Calculated properties

| Formula | System | Method | Remark | Result |
|---|---|---|---|---|
| bare (0001) face of ruthenium | inhibitor layer of 1,3-dimethylimidazol-2-ylidene (bound by IMe → C5H7N2* + ½ H2), 1.57 nm² cell | RPBE//r²SCAN+rVV10 | r2SCAN+rVV10 missed its lab check on layers' densities and losses | reaction energy per added molecule (from 0 to 0.6 per nm²) -1.07 eV; reaction energy per added molecule (from 0.6 to 1.3 per nm²) -0.53 eV; reaction energy per added molecule (from 1.3 to 1.9 per nm²) -0.82 eV; reaction energy per added molecule (from 1.9 to 2.5 per nm²) -0.24 eV; reaction energy per added molecule (from 2.5 to 3.2 per nm²) 0.80 eV; reaction energy per added molecule (from 3.2 to 3.8 per nm²) 2.15 eV |
| OH-terminated amorphous Al2O3 (7.2 OH nm⁻²) | inhibitor layer of 1,2-ethanedithiol (bound by ethanedithiol + OH* → C2H5S2* + H2O), 1.11 nm² cell | ωB97M-V//r²SCAN+rVV10 | r2SCAN+rVV10 missed its lab check on layers' densities and losses; one patch of a glass that a learned potential made; the slab has a lower form | reaction energy per added molecule (from 0 to 0.9 per nm²) -0.22 eV; reaction energy per added molecule (from 0.9 to 1.8 per nm²) -0.44 eV |